Calculated properties

PoS3Sr4 [Pm-3m, No. 221] | GGA-PBEsol | electron effective mass m*: 0.37 m_0
CSi4 [C2/m] | GGA-PBEsol | electronic density of states near the Fermi level (within about 0.2 eV): 0.093 states/eV per atom | G_H: 73.85 GPa | polycrystalline Young's modulus (Hill): 183.6 GPa | Hill-averaged Poisson ratio: 0.243 | H_V (empirical estimate): 11.15 GPa | polycrystalline longitudinal sound velocity: 9.049 km/s
Cu4IrTa [F-43m, No. 216] | r2SCAN meta-GGA | ΔE_f: -0.17 eV atom⁻¹
Rh3Zn [I4/mmm, No. 139] | HISS | calculated band-gap energy: 0.00 eV
MoSnY [P4/nmm, No. 129] | GGA-PBEsol | calculated band-gap energy: 0.00 eV
Ba2LaO6Zr [C2/m, No. 12], uniaxial strain ε = -0.8% along [010] | MACE-MPA-0 (machine-learned potential) | average volume per atom: 17.3 A^3/atom
Br6Tl2Zr [R-3, No. 148] | rVV10 | electron effective mass m*: 1.58 m_0
ClFSn [P4/nmm, No. 129] | HSE06 hybrid DFT | wavenumber of the lowest-lying optical phonon at the Brillouin zone centre (negative if imaginary): -95.75 cm⁻¹